{"compound": "strontium gallium oxide Sr₃Ga₂O₆", "space_group": "R-3, no. 148", "system": "(01-12) surface", "method": "DFT-r2SCAN", "surface energy σ [J m-2]": 1.06}